First-principles data

- ordered W<sub>0.5</sub>Mo<sub>0.5</sub>Te<sub>2</sub> (space group Cm), sheet, 1-layer-thick film: PBE+D3(BJ) mean distance to the nearest neighbour 2.722 Å, height between the outermost atoms 3.644 Å, lattice constant a 3.506 Å, lattice constant b 6.074 Å
- Hf2Si (space group I4/mcm), (101) surface, 10.0 Å film: LDA mean distance to the nearest neighbour 2.671 Å, distance between the film's outermost nuclei 8.470 Å, shortest distance between two atoms 2.579 Å
- titanium monosulfide (TiS), (10-10) film, ca. 8 Å thick, outermost sulfur exchanged for selenium: PBE mean distance to the nearest neighbour 2.426 Å, height between the outermost atoms 8.002 Å, distance from a replaced site to the nearest atom of the rest of the film 2.612 Å
- LiRhAl2 (space group Fm-3m), (110) surface, 12.7 Å film: PBEsol mean distance to the nearest neighbour 2.540 Å, distance between the film's outermost nuclei 11.46 Å, shortest distance between two atoms 2.470 Å